According to r2SCAN+D3(BJ)-ATM, the (10-10) surface of hexagonal intermetallic MgAu2Al in P63/mmc (7.6 Å thick film) (remark: doubtful: it includes the strain energy of another functional's geometry) has a specific surface energy of 1.59 J/m2.

According to r2SCAN+rVV10, the (10-10) surface of hcp Y (15.6 Å thick film) has a specific surface energy of 1.15 J/m2.

According to DFT (LDA), the (100) surface of ZrGa3 in I4/mmm (7.7 Å film) (remark: doubtful: it includes the strain energy of another functional's geometry) has a specific surface energy of 1.82 J/m2.

According to DFT (PBEsol), the (10-10) surface of Ti2InN3 in P-3m1 (10.6 Å film) has a specific surface energy of 1.57 J/m2.

At the EAM (force field) level, the (11-20) surface of rhombohedral intermetallic NiAgAl2 in R3m (8.6 Å thick film) shows a specific surface energy of 1.17 J/m2.

At the DFT (LDA) level, the (11-20) surface of rhombohedral silver chromium telluride (AgCrTe2) in R3m (6.2 Å thick film) (remark: doubtful: it includes the strain energy of another functional's geometry) shows a specific surface energy of 0.54 J/m2.

According to DFT (PBE), the (010) surface of orthorhombic titanium niobium germanide (TiNbGe2) in Cmmm (7.0 Å thick film) (remark: doubtful: it includes the strain energy of another functional's geometry) has a specific surface energy of 1.07 J/m2.

At the RPBE level, the (010) surface of orthorhombic tungsten molybdenum silicide (WMoSi4) in Cmmm (11.7 Å thick film) (remark: doubtful: it includes the strain energy of another functional's geometry) shows a specific surface energy of 2.33 J/m2.

According to DFT (PBE), the (11-20) surface of GaAlNP in P3m1 (7.0 Å film) (remark: doubtful: it includes the strain energy of another functional's geometry) has a specific surface energy of 0.35 J/m2.

At the DFT (PBEsol) level, the (11-20) surface of rhombohedral CsAsF6 in R-3 (7.4 Å thick film) shows a specific surface energy of 0.11 J/m2.

At the SevenNet-l3i5 (machine-learned potential) level, the (110) surface of LiInO2 in I41/amd (7.7 Å film) shows a specific surface energy of 1.35 J/m2.

At the DFT (LDA) level, the (001) surface of rock-salt InAs in Fm-3m (17.3 Å film) (remark: doubtful: it includes the strain energy of another functional's geometry) shows a specific surface energy of 0.53 J/m2. As measured, InAs (F-43m) has a surface energy of 0.43 J/m² (single crystal, (110) face, indentation).